Computed values

A Ga atom (bonded to 4 O; 2.82 Å from the defect) at interstitial H (charge -1; as a hydroxyl; nearest metals Ga at 2.5 Å, Ga at 2.6 Å, Ga at 2.8 Å, Ga at 3.0 Å and Ga at 3.2 Å) in amorphous In-Ga oxide (In:Ga = 1:5) was studied in HSE06 on r2SCAN geometries (remark: such values missed their lab check; a learned potential made the glass; metals trap two of the electrons, and in HSE06 such forms are almost never as stable as charge +1; includes a lasting rearrangement of the glass), where its quadrupole coupling C_Q of ⁷¹Ga equals 12.5 MHz.
Within DFT-r2SCAN, a Ga atom (bonded to 5 O at 1.87 to 2.20 Å) in amorphous 1:4:1 indium-gallium-zinc oxide (pristine, quenched model 8) (remark: such values missed their lab check; a learned potential made the glass) is found to have a quadrupole coupling C_Q of ⁷¹Ga of 22.2 MHz and a field-gradient asymmetry η of 0.81.